Compound & Symmetry & Case & Functional & Remark & Result \\
\hline
cubic indium sesquioxide & - & fluorine interstitial defect (Fᵢ), charge 0, spin 1/2, about C1 symmetry, nucleus: In with 6 O at 2.12 to 2.27 Å, 2.27 Å from the atom with the most spin & HSE & the isotropic part lacks core polarization & principal ¹¹⁵In hyperfine value (smallest in size) -57.3 MHz; principal ¹¹⁵In hyperfine value (middle in size) -57.7 MHz; principal ¹¹⁵In hyperfine value (largest in size) -63.6 MHz \\
amorphous In-Ga-O with In:Ga = 3:1 & - & In atom (bonded to 6 O; 3.36 Å from the defect) at interstitial H (charge -1; as H on metal; nearest metals In at 1.9 Å, In at 2.0 Å, In at 3.2 Å, In at 3.4 Å and In at 3.5 Å) & r²SCAN & such values missed their lab check, which had only other elements; a learned potential made the glass; usually not the lowest form at this charge & quadrupole coupling C_Q of ¹¹⁵In 308 MHz; field-gradient asymmetry η 0.20 \\
bare Mo(110) & - & reaction C2H5S* → C2H5* + S* at a full inhibitor layer of diethyl sulfide (bound by Et2S → C2H5S* + C2H5*; 2.6 per nm²), 1.54 nm² cell & transition-state theory on r2SCAN+rVV10 & this method missed its lab check on layers' densities and losses; other bonds change too; the loss may only thin the layer; the product can fall back, so it assumes a further step that takes 1 s; the products may lie far above their lowest places; the reference surface relaxed to a lower form & log10 of the net rate per site in s⁻¹, ignoring competing reactions (150 °C) 5.9; log10 of the net rate per site in s⁻¹, ignoring competing reactions (250 °C) 4.8; log10 of the net rate per site in s⁻¹, ignoring competing reactions (350 °C) 4.0; log10 of the net rate per site in s⁻¹, ignoring competing reactions (450 °C) 3.5 \\
gaseous CH2CHC(O)CHCHCCH & - & 10 Pa in 100 Pa of N2 & unimolecular rate theory on ωB97M-V//PBE0-D3(BJ) & this method missed its lab check on main-group rates; faster routes may be missing & log10 of an upper bound on the total one-step unimolecular decomposition rate in s⁻¹ (100 °C) -30.4; log10 of an upper bound on the total one-step unimolecular decomposition rate in s⁻¹ (200 °C) -19.7; log10 of an upper bound on the total one-step unimolecular decomposition rate in s⁻¹ (300 °C) -12.7; log10 of an upper bound on the total one-step unimolecular decomposition rate in s⁻¹ (400 °C) -7.8; temperature at which an upper bound on the total one-step unimolecular decomposition rate reaches 0.01 s⁻¹ 575 °C \\
a-HfO₂ slab with 6.7 surface OH per nm² & - & reaction O-H* + Hf(OtBu)4 → O-Hf(OtBu)3* + tBuOH (Hf(OtBu)4 = tetrakis(tert-butoxo)hafnium) at a full inhibitor layer of butanethiol (bound by BuSH + OH* → C4H9S* + H2O; 3.3 per nm²), less one molecule per cell,, 1.19 nm² cell & HSE06-D3(BJ)//r2SCAN+rVV10 & not checked against measurements; an unconfirmed saddle; one patch of a glass that a learned potential made & transition-state energy (relative to the separated reactants) -0.65 eV; shift of the transition-state energy by the inhibitor (inhibited less uninhibited surface, each at its best site) 1.48 eV \\
1T-hafnium disulphide & - & germanium substituting for sulfur (GeS) & r2SCAN+rVV10 & the spin is unsure & unpaired electrons (charge +4) 0.0; unpaired electrons (charge 0) 2; unpaired electrons (charge -1) 1; unpaired electrons (charge -2) 0.0; local moment on the Ge atom (charge 0, in its PAW sphere) 0.55 μB; local moment on the Ge atom (charge -1, in its PAW sphere) 0.29 μB \\
low-density a-InGaZnO₄ model with ρ = 4.75 g·cm⁻³ & - & O atom (bonded to 1 In and 3 Zn at 1.90 to 2.15 Å), defect-free, quenched sample 2 & r²SCAN & such values missed their lab check; a learned potential made the glass & quadrupole coupling C_Q of ¹⁷O 1.40 MHz; field-gradient asymmetry η 0.54 \\
wurtzite beryllia & P6₃mc, No. 186 & phosphorus substituting for beryllium (PBe), charge +3 & GGA-PBEsol & from a small supercell, whose images affect the defect strongly; the force constants are rough & stretching force constant between P and O (the 4 nearest O) 28.5 eV/Å² \\
(111) face of TiN with a full O adlayer, one-third H-capped, occupying the positions of the missing next N layer & - & surface Ti atom (bonded to 3 O, and to 2 O of the adsorbate; 0.8 Å above the adsorbate-free surface's top heavy atom) beside reacted O3 (split into O (on Ti) and O2 (on Ti)), coverage 1.08 per nm² & RPBE ΔSCF on r2SCAN+rVV10 geometries & its lab check passed, but had no case like this; an idealized termination; its calibration, in a metal, may not carry over; other products may be lower & core-level Ti 2p3/2 binding energy (from the Fermi level, calibrated to one measured line) 455.95 eV \\
Hf & P63/mmc & H migration by the interstitial mechanism, no tunneling, in the fastest direction, nearly isotropic, under 1 bar of H2, as if the solution stayed dilute and no compound formed & r2SCAN+rVV10 + harmonic transition-state theory on rescaled r2SCAN geometries and vibrations & the same calculation in r2SCAN missed its lab check on activation energies; beyond the dilute limit, so only a formal value & log10 of the permeability in atoms/(m s) (100 °C) 18.5; log10 of the permeability in atoms/(m s) (400 °C) 19.0; log10 of the permeability in atoms/(m s) (800 °C) 19.2 \\
F on O's site in amorphous Ga-Zn oxide (Ga:Zn = 1:2) & - & at an O site originally bonded to Ga at 1.86 Å, Ga at 1.87 Å, Zn at 2.00 Å, Fermi level at the conduction band minimum, against ½F2 and ½O2 & HSE & a learned potential made the glass; not checked against measurements; one site in one model; includes a lasting rearrangement of the glass & formation energy (charge -1) 0.58 eV \\
F_O defect in a-In-Ga-O (In/Ga = 2/1) & - & mean over 6 sites with 1 In + 1 Ga around the defect's anion, Fermi level at the conduction band minimum, against ½F2 and ½O2 & HSE & a learned potential made the glass; not checked against measurements & formation energy (charge +1) -1.16 eV \\
Al at the Mo(110)/TiN(001) coincidence interface & - & one solute atom per 0.84 nm², matched at 12:10 surface cells, rotated by 26.2°, TiN strained by -1.9% and -4.1% & r²SCAN & not checked against measurements; an idealized interface, with no sites tried inside the TiN; the fracture surfaces are metastable & free-surface segregation energy from a substitutional site in bulk Mo (negative if bound) (solute on the TiN fracture surface) 1.88 eV \\
a-Al₂O₃ slab with 7.2 surface OH per nm² & - & inhibitor layer of hexafluoroacetylacetone (enol) (bound by Hhfac + OH* → C5HO2F6* + H2O), 1.11 nm² cell & optB88-vdW//r2SCAN+rVV10 & r2SCAN+rVV10 missed its lab check on layers' densities and losses; one patch of a glass that a learned potential made; the slab has a lower form & reaction energy per added molecule (from 0 to 0.9 per nm²) -0.99 eV; reaction energy per added molecule (from 0.9 to 1.8 per nm²) -1.17 eV; reaction energy per added molecule (from 1.8 to 2.7 per nm²) -0.10 eV; reaction energy per added molecule (from 2.7 to 3.6 per nm²) 1.39 eV \\
gas-phase dissociative ionization e⁻ + TeCl(OMe) → TeCl⁺ + OCH3 + 2 e⁻ & - & - & PBE0-D3(BJ)//ωB97X-D3(BJ) & not checked against measurements & thermochemical threshold energy at 0 K 10.90 eV \\
vacuum-separated ZrO₂ (100) slab containing 6 cation planes and constructed from the non-centrosymmetric orthorhombic structure (space group Pca2_1) & - & polar axis c, 1×2 cell, bare, doped with 1 La for Zr and 1 interstitial H per 51 Å² cell, dopants in the outermost cation layer & one-shot HSE06 on r2SCAN+rVV10 orbitals and geometries & the same calculation in r2SCAN+rVV10 missed its lab check; the doped film is only metastable & segregation energy from the film's middle (negative if favorable) -2.352 eV per La \\
Ta(CH₃C(CH₂)CH₃)F₄ on the Al termination of Al₃Ta(110) & - & - & rev-vdW-DF2 & - & shortest bond from adsorbate Ta to surface Al 2.95 Å; shortest bond from adsorbate Ta to surface Ta 3.14 Å; shortest bond from adsorbate C to surface Al 2.24 Å; shortest bond from adsorbate F to surface Al 1.78 Å; longest Ta-C bond length within the adsorbate 2.31 Å; longest C-C bond length within the adsorbate 1.52 Å \\
clean (110) surface of RuAl & - & Cr atom (in C5CrO5; bonded to 5 C and O, and to 2 Al of the surface) of reacted Cr(CO)6 (split into C5CrO5 (on Al and Ru) and CO (on Al and Ru)), coverage 1.00 per nm² & RPBE ΔSCF on r2SCAN+rVV10 geometries & its lab check passed, but had no case like this; its calibration, in a metal, may not carry over; other products may be lower; less sure for a transition metal in a compound & core-level Cr 2p3/2 binding energy (from the Fermi level, calibrated to one measured line) 573.90 eV \\
clean Cu(111) & - & Zr atom (bonded to 4 Br, and to 3 Cu of the surface) of intact adsorbed ZrBr4, coverage 1.14 per nm² & r2SCAN ΔSCF on r2SCAN+rVV10 geometries & its lab check passed, but had no case like this; its calibration, in a metal, may not carry over; less sure for a transition metal in a compound & core-level Zr 3d5/2 binding energy (from the Fermi level, calibrated to one measured line) 180.46 eV \\
CH3N adsorbed on Si-terminated PtSi(011) (axes b < a < c) & - & - & optB88-vdW//rev-vdW-DF2 & the same calculation in rev-vdW-DF2 missed its lab check; the surface itself rearranges & formation energy (against CH4(g), NH3(g) and H2(g)) 0.87 eV \\
reaction Ir(Cp)* → Ir* + (Cp)* on Ir(111) & - & - & rev-vdW-DF2 & this method puts whole depositions too far uphill & reaction energy (each species adsorbed separately) 0.58 eV \\
wz-ZnO with a cation-site Mg concentration of 50% & - & (0001) film at -2% biaxial strain, one quasi-random Zn24Mg24O48 cell, single domain & DFT-LDA & not checked against measurements & piezoelectric constant e33 1.23 C/m²; piezoelectric constant e31 -0.74 C/m²; piezoelectric constant e15 -0.58 C/m²; piezoelectric constant e31,f of a clamped film -1.34 C/m² \\
dissociation of adsorbed MoH into adsorbed Mo and H on Si-terminated Mo₃Si(110) & - & - & rev-vdW-DF2 & this method missed its lab check & activation barrier from the adsorbed reactant 0.47 eV \\
wurtzite Ga₀.₇₅Sc₀.₂₅N with oxygen substituted on 12.5% of anion sites and a compensating cation-vacancy concentration of 4.17% of cation sites & - & stress-free, one quasi-random Ga34Sc12N42O6 cell, uniform polarization reversal through the layered hexagonal structure & r²SCAN & - & spontaneous polarization (half the charge switched along c) 109.5 μC/cm² \\
AgBi₆S₉ & C2/m, No. 12 & r2SCAN structure, axes b < a < c & r2SCAN + Boltzmann transport with a constant mean free path & not checked against measurements; without dispersion, so weakly bound layers or chains may lie too far apart & transverse orbital magnetoresistance Δρ/ρ (averaged over three axes, with field times mean free path at 100 T nm) 3.7 %; transverse orbital magnetoresistance Δρ/ρ (averaged over three axes, with field times mean free path at 1000 T nm) 110 %; longitudinal orbital magnetoresistance Δρ/ρ (averaged over three axes, with field times mean free path at 100 T nm) 3.6 %; longitudinal orbital magnetoresistance Δρ/ρ (averaged over three axes, with field times mean free path at 1000 T nm) 41 % \\
aqueous cleavage of the Si-O bond of SiF2-O in the ring SiF2O(SiH2O)4 (a cluster model of SiO2) by water & - & 3 further explicit waters, in pure water, associative path & PBE0-D3(BJ)/SMD//B3LYP-D4 & this method missed its lab check & Gibbs energy barrier at 25 °C (largest rise from the reactants or any minimum reached first) 42.7 kJ/mol; log10 of the Eyring rate per bond in s⁻¹ (25 °C, in pure water) 5.3 \\
cubic diamond (carbon) & - & copper substitutional (CuC), charge +1, spin 1, about C3v symmetry, nucleus: C with 3 C at 1.50 Å and 1 Cu at 1.82 Å, 1.82 Å from the atom with the most spin & HSE & - & principal ¹³C hyperfine value (smallest in size) -0.78 MHz; principal ¹³C hyperfine value (middle in size) -0.78 MHz; principal ¹³C hyperfine value (largest in size) -10.0 MHz; core-polarization part of the isotropic ¹³C hyperfine coupling 3.61 MHz \\
gas-phase reaction Sn(allyl)Me3 → SnMe3 + allyl & - & - & a collision-limit estimate on PBE0-D3(BJ) & not checked against measurements & log10 of an upper bound on the high-pressure rate constant in s⁻¹ (200 °C) -5.6; log10 of an upper bound on the high-pressure rate constant in s⁻¹ (300 °C) -1.4; log10 of an upper bound on the high-pressure rate constant in s⁻¹ (400 °C) 1.6 \\
amorphous Si3N4 with 4.3 NH2 and 4.3 NH per nm² & - & reaction N-H* + Ru(EtCp)(NC4H4) → N-Ru(EtCp)* + pyrrole (Ru(EtCp)(NC4H4) = (ethylcyclopentadienyl)(pyrrolyl)ruthenium) at a full inhibitor layer of acetic acid (bound by AcOH + NH2* → C2H3O2* + NH3; 4.3 per nm²), less one molecule per cell,, 1.16 nm² cell, gas at 10 Pa & transition-state theory on ωB97M-V//r2SCAN+rVV10 & not checked against measurements; its edge-sharing tetrahedra may be unusually reactive; one patch of a glass that a learned potential made; the slab has a lower form; with estimated vibrations & log10 of the net rate per site in s⁻¹, ignoring competing reactions (150 °C) -20.7; log10 of the net rate per site in s⁻¹, ignoring competing reactions (250 °C) -16.0; log10 of the net rate per site in s⁻¹, ignoring competing reactions (350 °C) -12.8 \\
Si(100)-(2×1) with every dimer capped by one NH₂ and one H, the NH₂ groups aligned on one side of the row & - & surface N atom (bonded to 2 H and Si, and to B of the adsorbate; donating an H bond to N; 0.1 Å above the adsorbate-free surface's top heavy atom) beside intact adsorbed BCl3, coverage 0.85 per nm² & PBEsol ΔSCF on r2SCAN+rVV10 geometries & its lab check passed, but had no case like this & core-level N 1s binding energy (from the vacuum level of the adsorbate-free surface, calibrated to one measured line) 404.35 eV \\
Pca2₁ HfO₂ with 18.8% Al on cation sites, compensated by vacancies on 4.69% of O sites & - & stress-free, one quasi-random Hf26Al6O61 cell, uniform polarization reversal with oxygen crossing the cation planes, through Pbcm & r2SCAN+rVV10 & the polar phase is strongly distorted & volume per cation site (at the transition state) 31.64 Å³; computed band gap (at the transition state) 3.59 eV \\
NH₃-assisted hydrolysis of the In–P bond in the InP cluster model In(OH)₂(H₂O)-PH₂ in aqueous solution & - & 3 further explicit waters, etchant at 1 mol/L, hydrolysis & ωB97M-V/SMD//B3LYP-D4 & this method missed its lab check; the metal has fewer neighbors than in many solids, so may react far more easily than its film; the metal may hold too few waters; ωB97M-V's barriers on metals are below measured ones & Gibbs energy barrier at 25 °C (largest rise from the reactants or any minimum reached first, even off the path) 107.2 kJ/mol; log10 of the Eyring rate per bond in s⁻¹ (25 °C, 1 mol/L of etchant) -6.0 \\